First-principles data

RPBE at r2SCAN's lattice run on hexagonal La2O3 (P-3m1), aluminum replacing lanthanum complexed with fluorine replacing oxygen, Cs-symmetric center with net charge +1 at a 6-coordinated oxygen position finished: average Al–O bond length (4 bonds of the defect Al, 70-site supercell, single k-point) = 1.814 angstrom, d_min(F–La) at the defect (70-atom host supercell, 1 k-point) = 2.601 angstrom
DD-PBE0 on HSE06 geometries run on diamond cubic Si (Fd-3m), interstitial Ca, charge 0, spin 1, about C3v symmetry, nucleus: Si with 4 Si at 2.36 Å, 7.07 Å from the atom with the most spin, mean of 6 alike (remark: probably depends on the cell's size; rough, as it's sensitive to the k-mesh; the isotropic part lacks core polarization) finished: ²⁹Si isotropic hyperfine coupling constant = -10.3 MHz, ²⁹Si anisotropic hyperfine parameter b (with A∥ = a + 2b) = -0.07 MHz
rev-vdW-DF2 run on α-cristobalite SiO2(101) with 4.9 single silanols per nm², band of the symmetric C-H stretch of CH2 bonded to C and O (3 modes per cell) at the reacting site after the step O-H* + Hf(OEt)4 → O-Hf(OEt)3* + EtOH, 1.6 nm² cell (remark: not checked against measurements; the product may have lower forms) finished: infrared intensity per cell for polarization perpendicular to the surface = 120 km/mol
HISS run on anatase (TiO2), cobalt replacing titanium, spin-polarized, total moment 4 μB at charge state -1 and 3 μB at charge state -2 (remark: such values missed their lab check) finished: 0 K emission peak width (FWHM) for capture of a CBM electron by the -1 charge state = 0.59 eV